First-principles data

Calculations on Ga2ZnSnN4 [Pm] with PBEsol yield a min. optical phonon freq. at Γ (imag. as negative) of 101.7 cm⁻¹.
Calculations on BaZn4La [F-43m] with HSE06 yield a min. optical phonon freq. at Γ (imag. as negative) of 81.55 cm⁻¹.
Calculations on AgGaSnS4 [I-4] with PBEsol yield a min. optical phonon freq. at Γ (imag. as negative) of 56.83 cm⁻¹, an orientationally averaged electronic relative permittivity ε_r,∞ of 7.312 and a directionally averaged long-wavelength refractive index of 2.704.
With HISS, we obtain for TiAg [Pmma] (remark: doubtful) a min. optical phonon freq. at Γ (imag. as negative) of -346.0 cm⁻¹.
With PBEsol, we obtain for scheelite-type ScVO4 [I41/a] (+0.75% isotropic strain within the (001) plane) a min. optical phonon freq. at Γ (imag. as negative) of 175.1 cm⁻¹, an orientationally averaged electronic relative permittivity ε_r,∞ of 6.143, a directionally averaged long-wavelength refractive index of 2.478 and an extraordinary minus ordinary refractive index of -0.172.
Calculations on MgPdZn2 [P4/mmm] with HISS yield a min. optical phonon freq. at Γ (imag. as negative) of 113.1 cm⁻¹.
Calculations on AlIn3Se4 [Pm-3m] (on the lattice of AlIn3Te4) with LDA yield a min. optical phonon freq. at Γ (imag. as negative) of -132.7 cm⁻¹.
Calculations on Na3H2F [P-3m1] with PBEsol yield a min. optical phonon freq. at Γ (imag. as negative) of 106.7 cm⁻¹, an orientationally averaged electronic relative permittivity ε_r,∞ of 2.713, a directionally averaged long-wavelength refractive index of 1.647 and an extraordinary minus ordinary refractive index of -0.055.
With HSE06+D3(BJ), we obtain for V2HfWS8 [Pmm2] a min. optical phonon freq. at Γ (imag. as negative) of 32.14 cm⁻¹.
Calculations on PbSn2ZnS4 [Cm] (+3% isotropic strain within the (100) plane) with r2SCAN yield a min. optical phonon freq. at Γ (imag. as negative) of 41.96 cm⁻¹, an orientationally averaged electronic relative permittivity ε_r,∞ of 8.467 and a directionally averaged long-wavelength refractive index of 2.910.
Calculations on CaCdSe2 [R-3m] with AM05 yield a min. optical phonon freq. at Γ (imag. as negative) of 95.16 cm⁻¹.
Calculations on Lu2AlSn3O6 [C2/m] with PBEsol yield a min. optical phonon freq. at Γ (imag. as negative) of 44.07 cm⁻¹.